First-principles data

According to r2SCAN+SOC, the (110) face of Hf₄Ru₅Sn intermetallic [No. 123] (9.1 Å thin film) (remark: doubtful: it includes the strain energy of another functional's geometry) has a surface energy of 2.21 J/m².

According to DFT (PBEsol), the BBa₂Ge₂Ir₂ (010) surface [No. 12] (10.7 Å thin film) has a surface energy of 1.20 J/m².

At the optB88-vdW level, the (10-10) surface of Rb2AuCl [R-3m] (8.1 Å film) (remark: doubtful: it includes the strain energy of another functional's geometry) shows a surface energy of 0.36 J/m².

At the LAK level, the (100) face of cesium telluride Cs₂Te₃ [No. 71] (6.6 Å thin film) (remark: doubtful: it includes the strain energy of another functional's geometry) shows a surface energy of 0.40 J/m².

At the HSE12s level, the (11-20) face of chromium nitride Cr₃N [No. 182] (9.2 Å thin film) (remark: doubtful: it includes the strain energy of another functional's geometry) shows a surface energy of 2.36 J/m².

According to DFT-LDA, the (110) face of Mg₃Sc₄Al intermetallic [No. 123] (7.4 Å thin film) (remark: doubtful: it includes the strain energy of another functional's geometry) has a surface energy of 1.37 J/m².

At the HSE06 hybrid DFT level, the AgAu₂Ca₂In₃Y (010) surface [No. 38] (13.5 Å thin film) (remark: doubtful: it includes the strain energy of another functional's geometry) shows a surface energy of 0.95 J/m².

At the EAM (force field) level, the (110) face of W₅Ag₂ intermetallic [No. 12] (4.4 Å thin film) shows a surface energy of 2.34 J/m².